DFT results

GGA-PBEsol gives the (11-20) surface of hcp Au (P63/mmc) (5.7 Å film) (remark: doubtful) an electronic density of states near the Fermi level (within about 0.2 eV) of 0.472 states/eV per atom.